First-principles data

crystal & symmetry & case & method & volume [Å³/atom] \\
\hline
Hf3Mn2Ag & P4/mmm & at 5 GPa & DFT-r2SCAN & 16.4 \\
SnCrRbSe$_4$ & No. 1 & 67% unlike-species pairs, P1 ordering & DFT-r2SCAN & 29.7 \\